Calculated properties

monoclinic KTlAg6Se4 (potassium thallium silver selenide) (space group Cm)
functional: DFT-PBE
formation energy: -0.30 eV per atom